GGA-PBEsol gives AuLaMgPt (space group R3m) an average DOS within approximately ±0.2 eV of the Fermi level of 0.453 states/eV per atom, an average electron speed at the Fermi level of 5.723 10⁵ m/s, a Hill shear modulus of 33.54 GPa, a Hill-averaged Young's modulus of 89.07 GPa, an elastic stiffness coefficient c11 of 140.1 GPa and an elastic stiffness coefficient c12 of 66.97 GPa.